[r2SCAN+D3(BJ)] Nb5C2 [P-1], neutral Nb vacancy (site 1 of 3), 28-atom cell: density of electronic states g(E) within roughly 0.4 eV on either side of the Fermi level = 0.641 states/eV per atom
[SOGGA] Pt2B [P63/mmc, #194]: density of electronic states g(E) within roughly 0.4 eV on either side of the Fermi level = 0.513 states/eV per atom
[PBEsol] Y2Rh3GaGe4 [P-4m2], Cd substituting for Ga, 1 in 4: density of electronic states g(E) within roughly 0.4 eV on either side of the Fermi level = 0.478 states/eV per atom
[rev-vdW-DF2] CsHg [P-1]: density of electronic states g(E) within roughly 0.4 eV on either side of the Fermi level = 0.726 states/eV per atom
[BLYP] Pt5GeP [P4/mmm, #123]: density of electronic states g(E) within roughly 0.4 eV on either side of the Fermi level = 0.449 states/eV per atom
[HSE06] Ba4ScNb3O12 [Im-3m, #229], neutral boron interstitial defect, 40-atom cell: density of electronic states g(E) within roughly 0.4 eV on either side of the Fermi level = 0.166 states/eV per atom
[rev-vdW-DF2] Rh3Se8 [R-3, #148], nickel replacing rhodium, 1 in 9: density of electronic states g(E) within roughly 0.4 eV on either side of the Fermi level = 0.300 states/eV per atom, spin polarization P close to the Fermi level = -2.10 %, total magnetization of the cell = 1.207 μB, maximum local spin moment = 0.616 μB
[OFR2] Sc6Al2O [Fm-3m, #225], sulfur replacing oxygen, 1 in 4: density of electronic states g(E) within roughly 0.4 eV on either side of the Fermi level = 0.978 states/eV per atom
[LDA (VWN)] B2 PdIn, iron replacing palladium, 25% Fe: density of electronic states g(E) within roughly 0.4 eV on either side of the Fermi level = 0.368 states/eV per atom, spin polarization P close to the Fermi level = 1.69 %, total magnetization of the cell = 1.836 μB, maximum local spin moment = 2.095 μB
[r²SCAN] Sc2AuAl3 [R-3m, #166], silver replacing gold, 1 in 8: density of electronic states g(E) within roughly 0.4 eV on either side of the Fermi level = 0.654 states/eV per atom
[BEEF-vdW] B5N4As [Imm2], Si substituting for B (next to 4 N), 1 in 25: density of electronic states g(E) within roughly 0.4 eV on either side of the Fermi level = 0.046 states/eV per atom
[r²SCAN] La8RhGe5 [I-4, #82]: density of electronic states g(E) within roughly 0.4 eV on either side of the Fermi level = 0.484 states/eV per atom